{"formula": "amorphous In2O3", "case": "In atom (bonded to 6 O; 3.97 Å from the defect) at an O vacancy holding one H (charge +1; as H on metal; the missing O was bonded to 3 In; nearest metals In at 1.9 Å, In at 2.0 Å, In at 2.9 Å, In at 3.6 Å and In at 3.7 Å)", "xc": "HSE06 on r2SCAN geometries", "remark": "such values missed their lab check, which had only other elements; a learned potential made the glass", "quadrupole coupling C_Q of ¹¹⁵In [MHz]": -78}
{"formula": "amorphous InGaZnO4 (cooled at 3 K/ps)", "case": "In atom (bonded to 5 O at 2.02 to 2.26 Å) (the higher in coupling of 2 such), defect-free, quenched sample 5", "xc": "LAK on r2SCAN geometries", "remark": "such values missed their lab check, which had only other elements; a learned potential made the glass; the sign means little, as η is near 1", "quadrupole coupling C_Q of ¹¹⁵In [MHz]": 192}